DFT results

Task: estimate the DFT-r2SCAN result for TaCrGe (P-62m) (no spin).
Answer: density 11.72 g/cm³, cohesive energy 5.28 eV/atom and states at Fermi level 0.44 per eV per atom

Q: What does r2SCAN+D4 give for P2Br7Cl11 (P1)?
A: The density is 2.61 g/cm³.

Q: What does DFT-r2SCAN give for rhombohedral vanadium chromium iron antimonide (VCrFeSb3) (R3c, No. 161)?
A: The density is 7.00 g/cm³, the cohesive energy is 3.47 eV/atom and the states at Fermi level is 0.36 per eV per atom.

Q: What does DFT-r2SCAN give for InMo4O6 (P4/mbm)?
A: The density is 7.35 g/cm³, the energy above competing phases is -2 meV/atom, the cohesive energy is 5.55 eV/atom and the states at Fermi level is 0.36 per eV per atom.

Q: What does DFT-r2SCAN give for tetragonal Ba2BN2H3 (I4mm, No. 107)?
A: The density is 4.13 g/cm³ and the cohesive energy is 4.11 eV/atom.

Q: What does DFT-r2SCAN give for rhombohedral potassium indium iodide (KInI2) (R-3m, No. 166)?
A: The density is 3.85 g/cm³, the energy above competing phases is 28 meV/atom and the cohesive energy is 2.54 eV/atom.

Q: What does DFT-r2SCAN give for Zr2Os2Rh3B4 (Fmmm)?
A: The density is 10.62 g/cm³, the energy above competing phases is 164 meV/atom, the cohesive energy is 6.81 eV/atom and the states at Fermi level is 0.48 per eV per atom.

Task: estimate the r2SCAN+U result for CrUO6 (P42/m).
Answer: density 4.65 g/cm³

Q: What does r2SCAN+U give for orthorhombic barium dysprosium nickel oxide (BaDy2NiO5) (Immm, No. 71)?
A: The density is 8.13 g/cm³ and the energy above competing phases is 6 meV/atom.

Q: What does r2SCAN+rVV10 give for rhombohedral KSb2O3I (R3m, No. 160)?
A: The density is 4.43 g/cm³, the energy above competing phases is 40 meV/atom and the cohesive energy is 3.84 eV/atom.

Q: What does r2SCAN+U give for monoclinic Fe(OH)2F (Cc, No. 9)?
A: The density is 3.59 g/cm³ and the energy above competing phases is 0 meV/atom.

Q: What does r2SCAN+rVV10 give for CdI2-type CoBr2?
A: The density is 5.00 g/cm³ and the cohesive energy is 3.28 eV/atom.
Experiment gives it a density of 4.91 g/cm³ (hexagonal, 298 K) and a cohesive energy of 2.99 eV per atom (heats of formation).

Q: What does DFT-PBEsol give for hexagonal intermetallic Sc6CoBi2 (P-62m, No. 189)?
A: The density is 6.28 g/cm³ and the states at Fermi level is 1.36 per eV per atom.

Task: estimate the DFT-r2SCAN result for FeO2 (I-42d).
Answer: density 3.28 g/cm³, cohesive energy 4.61 eV/atom and states at Fermi level 0.121 per eV per atom

Q: What does DFT-PBE give for cubic intermetallic Mg3Sn13 (Im-3m, No. 229)?
A: The density is 6.27 g/cm³, the energy above competing phases is 53 meV/atom, the cohesive energy is 2.86 eV/atom and the states at Fermi level is 0.38 per eV per atom.

Q: What does DFT-r2SCAN give for CuPt-ordered Ga2AsP (R3m)?
A: The density is 4.74 g/cm³ and the cohesive energy is 3.46 eV/atom.